## alpha-cristobalite SiO2 (101) surface carrying 4.9 × 10¹⁴ single silanols/cm², band of the rock of CH3 bonded to N (mixed with the antisymmetric N-C stretch of CH3 bonded to N; bend of OH bonded to Si; the 3rd highest in wavenumber of 3 such; one mode per cell) at the reacting site before the step O-Mo(NMe2)3* → O-MoH(NMe2)2* + MeN=CH2 (earlier: Mo(NMe2)4 binds at O-H and loses NMe2 as HNMe2), 1.6 nm² cell
r²SCAN+rVV10 results
remark: such values missed their lab check in r2SCAN+rVV10
band position (harmonic approximation): 1028 cm-1